Calculated properties

ordered Ta0.5Nb0.5Mo (space group No. 123), substitutional zirconium on the tantalum site (Zr(Ta)), 1/8 substitution / HSE06 / near-Fermi-level density of states (DOS, window half-width ≈ 0.4 eV) 0.630 states/eV per atom
TaNbMoP3 (space group No. 156) / r2SCAN / near-Fermi-level density of states (DOS, window half-width ≈ 0.4 eV) 0.345 states/eV per atom
Cs4CrSe2S2 (space group C2) / r2SCAN (remark: doubtful) / hole effective mass (harmonic mean over directions) 2.379 m_e
PdCuAl2(110) surface (space group No. 225), 10.6 Å thick film / HSE06 (remark: doubtful) / near-Fermi-level density of states (DOS, window half-width ≈ 0.2 eV) 0.245 states/eV per atom